DFT results

formula; system; functional; remark; isotropic hyperfine parameter A_iso of ¹⁴N [MHz]; nitrogen-14 anisotropic hyperfine parameter (A∥ − a)/2 [MHz]
wurtzite aluminum nitride; pair made of a beryllium atom occupying an aluminum lattice site and a zirconium atom occupying an aluminum lattice site, charge +1, spin 1/2, about C1 symmetry, nucleus: N with 3 Al at 1.88 to 1.89 Å, with the most spin; r2SCAN on HSE06 geometries; in a test radical the isotropic part was over 25% off the all-electron value; 43.3; 34.4
wurtzite gallium nitride; pair made of a calcium atom occupying a gallium lattice site and a fluorine atom occupying a nitrogen lattice site, charge 0, spin 1/2, about C1 symmetry, nucleus: N with 4 Ga at 1.93 to 1.95 Å, 4.84 Å from the atom with the most spin; r2SCAN on HSE06 geometries; "this charge is never the stable one; in a test radical the isotropic part was over 25% off the all-electron value"; 5.75; 0.55